Task: estimate the transition-state theory on optB88-vdW//r2SCAN+rVV10 result for the reaction [C2H3O2]* + Hf(OiPr)4 → OiPr* + [C2H3O2]Hf(OiPr)3 (Hf(OiPr)4 = tetraisopropoxohafnium) at a full inhibitor layer of acetic acid (bound by AcOH + NH2* → C2H3O2* + NH3; 4.3 per nm²), less one molecule per cell, on amorphous Si3N4 surface with 4.3 NH2 nm⁻² and 4.3 NH nm⁻² (1.16 nm² cell, gas at 10 Pa) (remark: not checked against measurements; crowded by its periodic images; from a constrained structure, not a true saddle; its edge-sharing tetrahedra may be unusually reactive; one patch of a glass that a learned potential made; the slab has a lower form; with estimated vibrations).
Answer: log10 of the net rate per site in s⁻¹ at 150 °C, ignoring competing reactions -11.1, log10 of the net rate per site in s⁻¹ at 250 °C, ignoring competing reactions -9.8 and log10 of the net rate per site in s⁻¹ at 350 °C, ignoring competing reactions -9.3

Q: What does transition-state theory on rev-vdW-DF2//r2SCAN+rVV10 give for the reaction [S]* + MoCp2H2 → H* + [S]MoH(C5H5)2* (MoCp2H2 = bis(cyclopentadienyl)dihydridomolybdenum) at a full inhibitor layer of butanethiol (bound by BuSH → C4H9* + S* + ½ H2; 2.7 per nm²) on bare W(110) (1.48 nm² cell, gas at 10 Pa) (remark: not checked against measurements; a spectator ligand has slipped on or left its metal; with estimated vibrations)?
A: The log10 of the net rate per site in s⁻¹ at 150 °C, ignoring competing reactions is -25.8, the log10 of the net rate per site in s⁻¹ at 250 °C, ignoring competing reactions is -21.0 and the log10 of the net rate per site in s⁻¹ at 350 °C, ignoring competing reactions is -17.8.

Task: estimate the transition-state theory on optB88-vdW//r2SCAN+rVV10 result for the reaction WF6 → WF5* + F* on a-Al2O3 with a surface OH coverage of 7.2 per nm² (1.11 nm² cell, gas at 10 Pa) (remark: r2SCAN+rVV10 missed its lab check on sticking probabilities; a higher saddle may lie on the way; includes a surface proton's move; one patch of a glass that a learned potential made; other bonds change too; the product can fall back, so it assumes a further step that takes 1 s; the saddle may be that of another motion; the slab has a lower form).
Answer: log10 of the net rate per site in s⁻¹ at 150 °C, ignoring competing reactions -0.7, log10 of the net rate per site in s⁻¹ at 250 °C, ignoring competing reactions -0.5, log10 of the net rate per site in s⁻¹ at 350 °C, ignoring competing reactions -2.2 and log10 of the net rate per site in s⁻¹ at 450 °C, ignoring competing reactions -3.7

Task: estimate the transition-state theory on HSE06-D3(BJ)//r2SCAN+rVV10 result for the reaction [C6H5N]H* + MoCl5 → [C6H5N]MoCl4* + HCl at a full inhibitor layer of aniline (bound by aniline → C6H6N* + H*; 1.4 per nm²) on dehydrated surface of amorphous SiO2 bearing strained, exposed Si centers and 1.4 free OH groups per square nanometer (1.45 nm² cell, gas at 10 Pa) (remark: not checked against measurements; its electronic state is in doubt; one patch of a glass that a learned potential made; the slab has a lower form; with estimated vibrations).
Answer: log10 of the net rate per site in s⁻¹ at 250 °C, ignoring competing reactions -7.2, log10 of the net rate per site in s⁻¹ at 400 °C, ignoring competing reactions -5.7 and log10 of the net rate per site in s⁻¹ at 550 °C, ignoring competing reactions -4.7

Task: estimate the transition-state theory on r2SCAN+rVV10 result for the reaction RuCpEt(CO)2 → Ru(C5H5)Et(CO)* + CO* (RuCpEt(CO)2 = dicarbonyl(cyclopentadienyl)(ethyl)ruthenium) at a full inhibitor layer of (dimethylamino)trimethylsilane (bound by SiMe3(NMe2) → SiC5H14N* + ½ H2; 1.9 per nm²) on clean ruthenium (0001) surface (1.57 nm² cell, gas at 10 Pa) (remark: not checked against measurements; from a constrained structure, not a true saddle; the inhibitors move aside, over an unknown barrier; the top may be a constrained point on the way into the layer; with estimated vibrations).
Answer: log10 of the net rate per site in s⁻¹ at 150 °C, ignoring competing reactions -1.9, log10 of the net rate per site in s⁻¹ at 250 °C, ignoring competing reactions -2.0 and log10 of the net rate per site in s⁻¹ at 350 °C, ignoring competing reactions -1.9

Q: What does transition-state theory on rev-vdW-DF2//r2SCAN+rVV10 give for the reaction [C5H7O2]* + Ta(NMe2)5 → NMe2* + [C5H7O2]Ta(NMe2)4* (Ta(NMe2)5 = pentakis(dimethylamido)tantalum) at a full inhibitor layer of acetylacetone (enol) (bound by Hacac → C5H7O2* + ½ H2; 2.7 per nm²) on clean copper (111) surface (1.48 nm² cell, gas at 10 Pa) (remark: not checked against measurements; a product has no bond to the surface, and might desorb; from a constrained structure, not a true saddle; with estimated vibrations)?
A: The log10 of the net rate per site in s⁻¹ at 150 °C, ignoring competing reactions is -13.7, the log10 of the net rate per site in s⁻¹ at 250 °C, ignoring competing reactions is -11.4 and the log10 of the net rate per site in s⁻¹ at 350 °C, ignoring competing reactions is -9.9.

Task: estimate the transition-state theory on r2SCAN+rVV10 result for the reaction Ru(chd)(CO)3 → Ru(chd)(CO)2* + CO* (Ru(chd)(CO)3 = tricarbonyl(1,3-cyclohexadiene)ruthenium) at a full inhibitor layer of butylphosphonic acid (bound by BuPO3H2 → PC4H10O3* + ½ H2; 5.6 per nm²) on bare TiN(100) (1.78 nm² cell, gas at 10 Pa) (remark: not checked against measurements; a surface atom is drawn up, over an unknown barrier; from a constrained structure, not a true saddle; its electronic state is in doubt; the final products' energy is unknown; with estimated vibrations).
Answer: log10 of the net rate per site in s⁻¹ at 150 °C, ignoring competing reactions -102.7, log10 of the net rate per site in s⁻¹ at 250 °C, ignoring competing reactions -83.6 and log10 of the net rate per site in s⁻¹ at 350 °C, ignoring competing reactions -70.6

Task: estimate the transition-state theory on ωB97M-V//r2SCAN+rVV10 result for the reaction HfI4 → HfI3* + I* on a-HfO2 with a surface OH coverage of 6.7 per nm² (1.19 nm² cell, gas at 10 Pa) (remark: r2SCAN+rVV10 missed its lab check on sticking probabilities; one patch of a glass that a learned potential made; the product can fall back, so it assumes a further step that takes 1 s).
Answer: log10 of the net rate per site in s⁻¹ at 150 °C, ignoring competing reactions -5.7, log10 of the net rate per site in s⁻¹ at 250 °C, ignoring competing reactions -4.7, log10 of the net rate per site in s⁻¹ at 350 °C, ignoring competing reactions -4.0 and log10 of the net rate per site in s⁻¹ at 450 °C, ignoring competing reactions -3.5